Computed values

[r²SCAN] TiAg2Al, (110) thin film, thickness ≈ 8 Å, W substituted for the outermost Ti (remark: doubtful): density of states within about 0.2 eV of the Fermi level = 0.806 states/eV per atom
[PET-OMat-S (machine-learned potential)] SrPdSb (P63/mmc, #194): energy of formation = -0.90 eV/atom
[LDA] Cu4AuSn (C2): calculated band gap = 0.00 eV
[HISS] Y3Te2Se(110) slab (I4/mmm, #139), film 5.9 angstroms in thickness (remark: doubtful: it includes the strain energy of another functional's geometry): surface energy = 0.32 J/m2
[vdW-DF-C09] MgBiS2Br(100) slab (C2/m, #12), film 12.6 angstroms in thickness: calculated band gap = 1.29 eV
[r²SCAN] GdAu2Si2(100) slab (I4/mmm, #139), film 8.5 angstroms in thickness: work function = 4.43 eV
[HISS] Sr2AlGeP (P21/m), (010) surface, 4.2 Å film: ionization energy = 2.61 eV
[BEEF-vdW] YB2C (Pbam), S substituting for B (next to 1 B and 2 C), 1 in 16: density of states within about 0.4 eV of the Fermi level = 0.223 states/eV per atom
[HSE] CsKS(100) slab (P4/nmm, #129), film 12.6 angstroms in thickness: electron affinity = 1.05 eV
[HSE] Pd3NiGe4 (Pm, #6), neutral Pd vacancy (site 2 of 3), 32-atom host supercell, chemical potentials taken from the elemental phases (remark: doubtful: it includes the strain energy of another functional's geometry): defect formation energy = 1.90 eV
[HISS] half-Heusler HfPtPb: calculated band gap = 1.03 eV
[GGA-PBEsol] Mn2Ni9Sb (P4/mmm), neutral Sb-on-Mn antisite, 48-atom cell, from the pure elements: defect formation energy = -0.31 eV
[optB88-vdW] Ni2CuAl (I-4m2): density of states within about 0.2 eV of the Fermi level = 0.509 states/eV per atom, mean Fermi velocity = 4.802 10⁵ m/s
[r²SCAN] AuAg3 (C2/m), neutral Au vacancy, 36-atom cell, Ag-rich: defect formation energy = 0.79 eV
[r²SCAN] dimolybdenum carbide (Pnnm, #58), neutral C vacancy, 24-atom supercell, Mo-rich conditions: defect formation energy = 0.72 eV
[r2SCAN+D3(BJ)] Ag2CuSn (Pmmn, #59): density of states within about 0.2 eV of the Fermi level = 0.274 states/eV per atom
[HSE12] Pt3Al2 (P63/mmc): density of states within about 0.4 eV of the Fermi level = 0.157 states/eV per atom
[PET-MAD-S 1.6 (machine-learned potential)] AuSiAs (P1), P substituting for Si (site 2 of 2), 1 in 12: substitution energy = -0.29 eV
[PET-MAD-S 1.6 (machine-learned potential)] WZnAl2 (I-4m2, #119): shear modulus (Hill average) = 102.2 GPa, Young's modulus (Hill average) = 252.2 GPa, elastic constant C11 = 272.6 GPa, elastic constant C12 = 141.7 GPa, elastic constant C13 = 83.36 GPa, elastic constant C33 = 266.0 GPa
[vdW-DF3-opt1] AuBiOS (Cmme), Sn substituting for Bi, 1 in 8: density of states within about 0.4 eV of the Fermi level = 0.156 states/eV per atom
[GGA-PBEsol] KLiBr2 (Cmcm, #63), neutral Li vacancy, 32 atoms per supercell: mean outward shift of the defect site's first shell of neighbours = 0.054 Å, largest shift of a host atom = 0.284 Å
[EAM (force field)] NiAu(001) slab (P4/nmm, #129), film 20.8 angstroms in thickness: surface energy = 1.05 J/m2
[vdW-DF] V3Al2C (P4132, #213): density of states within about 0.4 eV of the Fermi level = 0.538 states/eV per atom
[HSE06@PBE] ZnCdSe4 (P21/c, #14): calculated band gap = 1.49 eV
[HSE] La3GaO(110) slab (P4/mmm, #123), film 8.0 angstroms in thickness: work function = 2.69 eV
[rVV10] In4Ga4Se7Te (Pm, #6), Zn substitutional on In (site 1 of 4), substituted fraction x = 1/8: substitution energy = 0.28 eV
[GGA-PBEsol] W2Al3Ge (Amm2): calculated band gap = 0.00 eV
[HSE] Y3CuZn2 (P4/mmm), (101) surface, 6.6 Å film: work function = 3.68 eV
[r²SCAN] Fe8Co2Si(100) slab (C2/m, #12), film 13.7 angstroms in thickness: net moment = 2.20 μB/atom
[r2SCAN+D3(BJ)] Mg4SiGeO8 (P3m1, #156): hole mass (harmonic mean over directions) = 3.842 m_e, energy of mixing from Mg2SiO4 and Mg2GeO4 in the P-3m1 structure = 1.387 meV/atom
[HSE] Sr2CrNbO6 (C2/m), neutral Sr vacancy, 30-atom cell, from the pure elements (remark: not the ground state; doubtful: it includes the strain energy of another functional's geometry): defect formation energy = 8.58 eV
[GGA-PBEsol] VMnNi14 (P4/mmm, #123), neutral Mn-on-Ni antisite defect (site 2 of 5), 32-atom host supercell, chemical potentials taken from the elemental phases: defect formation energy = -0.24 eV